isolated neutral B–Cs diatomic system, lowest electronic state found, head-on collision, by centre-of-mass energy | scalar-relativistic r²SCAN (remark: not checked against measurements) | minimum internuclear distance at a collision energy of 3000 eV: 0.260 Å
splitting of Ti(NH$_{3}$)Cl$_{4}$* into TiCl$_{4}$* + NH$_{3}$* on the mixed nitrogen/titanium-terminated TiN(100) surface | harmonic transition-state theory on rev-vdW-DF2 (remark: this method missed its lab check on barriers; only an estimate, as no saddle converged) | base-10 logarithm of the forward reaction rate constant in s⁻¹ at 200 °C: 5.4 | base-10 logarithm of the forward reaction rate constant in s⁻¹ at 300 °C: 7.0 | base-10 logarithm of the forward reaction rate constant in s⁻¹ at 400 °C: 8.1
the aqueous reaction HBr + GaCl2(SbH2)(H2O) → GaBrCl2(H2O) + SbH3, undissociated molecules at 1 mol/L in pure water, no explicit solvent | LC-ωPBE-D3(BJ)/SMD//B3LYP-D4 (remark: checked against only a few measurements) | Gibbs free energy of reaction at 25 °C: -56.5 kJ mol⁻¹
corundum (Al$_{2}$O$_{3}$), Si$_{\mathrm{Al}}$–Va$_{\mathrm{Al}}$ complex, charge 0, spin 1, about C1 symmetry, nucleus: Si with 6 O at 1.75 to 1.88 Å, part of the defect, 3.8 Å from the atom with the most spin | PBEsol on HSE06 geometries (remark: the isotropic part lacks core polarization) | ²⁹Si isotropic hyperfine coupling constant: 0.99 MHz | b(²⁹Si) (A∥ = a + 2b): -0.14 MHz
gaseous ZnCl(OPh), name: chloro(phenoxo)zinc | ωB97M-V//ωB97X-D3(BJ) | Zn 4s character of the added electron's orbital in the geometry-optimised anion: 59 % | Cl 3p character of the added electron's orbital in the geometry-optimised anion: 12 % | O 2p character of the added electron's orbital in the geometry-optimised anion: 4 % | excess-electron MO fraction outside the free atoms' occupied AO shells (optimized anion): 19 % | rms radius of the added electron's orbital at the anion equilibrium geometry: 2.0 Å
Fe_W–H_ad complex in free-standing monolayer 2H-WS$_{2}$ | r²SCAN+rVV10 (remark: not checked against measurements) | formation energy when neutral (from bcc Fe, H2 gas and bcc W): 3.40 eV
CNTi$_{2}$ [I4$_{1}$/amd], diffusion of titanium-site silver via titanium vacancies, an ordered alloy | optB86b-vdW on r²SCAN geometries (remark: the same calculation in r2SCAN missed its lab check; diffusion in real samples may be far faster) | activation energy for diffusion including the vacancy formation energy relative to bulk titanium: 9.30 eV
zinc blende Ge$_{0.5}$Si$_{0.5}$ [F$\bar{4}$3m], point defect Mg$_{\mathrm{Ge}}$, ordered model, neutral, 2 unpaired electrons | DFT (PBEsol) (remark: rough, as its electronic state depends on the k-points) | on-site IFC of Mg (softest axis): 5.8 eV/Å² | on-site force constant of Mg along the intermediate principal axis: 5.8 eV/Å² | Mg self-force constant along the stiffest principal axis: 7.9 eV/Å²